Computed values

| Compound | Space group | System | Method | Remark | Result |
|---|---|---|---|---|---|
| gaseous MoClBr2⁻ | - | anion of: dibromochloromolybdenum | ωB97M-V//ωB97X-D3(BJ) | - | spin multiplicity of the ground state 5 |
| polar Pca2₁ phase of HfO₂ with 18.8 cat.% Ti | - | zero pressure, one Hf₂₆Ti₆O₆₄ SQS | LDA | not checked against measurements | a-axis lattice parameter 5.145 Å; b-axis length 4.917 Å; lattice constant c 4.952 Å |
| reaction MoH2(cyclo[CCHCHCHCH])(Cp)* → MoH2(Cp)* + cyclo[CCHCHCHCH]* on Si-terminated tetragonal MoSi2(112) | - | - | r²SCAN+rVV10//rev-vdW-DF2 | this method puts whole depositions too far uphill | ΔE_rxn (species adsorbed separately) -0.39 eV |
| gaseous SnCl4(NHMe2)⁻ | - | doublet, anion of: tetrachloro(dimethylamine)tin | ωB97X-D3(BJ) | - | highest Cl Hirshfeld spin population 0.17; Hirshfeld spin population on the dimethylamine ligand 0.08 |
| GaAs(110), with one OH on each top Ga and one H on each top As | - | etch step *Ga + *AsH2 + HCl(g) → *Ga-Cl + AsH3(g) (HCl turning AsH2 into AsH3; once the site has reacted with 1 HCl), 1.35 nm² cell | r²SCAN+rVV10 | other bonds change too; the surface is metastable, as it has a lower form | ZPE correction to the adsorption energy before reaction 0.05 eV |
| β-Ga₂O₃ | C2/m, monoclinic | Ni-on-Ga substitution (Ni(Ga)), charge -1, spin 1, on the Ga site with 6 O at a mean 2.00 Å, about Cs symmetry, nucleus: Ga with 4 O at 1.80 to 1.88 Å, 3.35 Å from the atom with the most spin, mean of 2 alike | HSE06 | the isotropic part lacks core polarization | A_iso(⁶⁹Ga) 7.07 MHz; dipolar hyperfine coupling T(⁶⁹Ga) (A∥ = A_iso + 2T) 0.62 MHz |
| gaseous RuCl2(OH) | - | name: dichloro(hydroxo)ruthenium | ωB97X-D3(BJ) | a ground state's spin is unsure | Hirshfeld charge on Ru 0.59 e; minimum Hirshfeld atomic charge q(Cl) -0.24 e; most positive Hirshfeld charge on a single Cl atom -0.19 e; Hirshfeld charge on the OH ligand -0.16 e; Hirshfeld spin population ρ_spin(Ru) 2.40; least positive Hirshfeld spin population of any chlorine atom 0.16 |
| W(110) (clean surface) | - | reaction MoCl5 → MoCl4* + Cl* at a full inhibitor layer of C6H6 (bound by C6H6 → C6H5* + ½ H2; 2.7 per nm²), less one molecule per cell,, 1.48 nm² surface unit cell | r²SCAN+rVV10 | not checked against measurements; from a constrained structure, not a true saddle | apparent activation energy relative to the separated reactants -5.65 eV; reaction barrier from the adsorbed state 0.30 eV; E_TS(inhibited) − E_TS(uninhibited), each at its best site 1.11 eV |
| silicon-rich hydrogenated amorphous silicon nitride (SiN:H) with 13% H (modelled as Si52N56H16) | - | reaction Si-N + NH3 → Si-NH2 + H-N of one molecule with one Si-N bond, at one 1.75 Å bond picked for a low transition state, with the attacked Si bonded to 3 N and 1 Si, and the leaving N to 1 H and 2 Si at angles of 109° and 123° to the bond | rev-vdW-DF2 on r²SCAN+rVV10 geometries | barely checked against measurements; the glass is a bond-switching model; probably about 0.2 eV too low, to judge by coupled cluster on molecules; the attacked bond doesn't fully break | transition-state energy relative to the gas-phase molecule and pristine glass 0.30 eV; E_TS − E(lowest state of the molecule beside the bond) 1.17 eV |
| In-Zn-O in the amorphous phase (In:Zn at. ratio 2:1) | - | O atom (bonded to 4 In; 2.63 Å from the defect) at an O vacancy (charge +2; the missing O was bonded to 3 In; nearest metals In at 2.2 Å, In at 2.2 Å, In at 2.8 Å, In at 3.3 Å and In at 3.6 Å) | r2SCAN | not checked against measurements; a learned potential made the glass; includes a lasting rearrangement of the glass; without the cell's charged background, about 0.2 eV higher per unit of positive charge; with the core hole its sign may differ | O 1s binding energy shift without final-state effects, relative to the O average in the defect-free film 0.95 eV; O 1s BE shift (initial state only, same atom, defective minus pristine) 0.26 eV |
| reaction Ti(N(CH3)2)2(Cp)* → Ti(N(CH3)2)2* + (Cp)* on Al-terminated γ-TiAl(110) | - | - | r²SCAN+rVV10//rev-vdW-DF2 | this method puts whole depositions too far uphill; the energy of spin polarization is rev-vdW-DF2's; the slab's lower magnetic state isn't used | ΔE_rxn (species adsorbed separately) 0.72 eV |
| the gas-phase reaction SnCl2(OH2) → SnCl2 + H2O | - | - | a collision-limit estimate on CCSD(T)//PBE0-D3(BJ) | not checked against measurements | upper limit of log10 k∞ (k∞ in s⁻¹) at 200 °C 10.3; upper limit of log10 k∞ (k∞ in s⁻¹) at 300 °C 11.4; upper limit of log10 k∞ (k∞ in s⁻¹) at 400 °C 12.2 |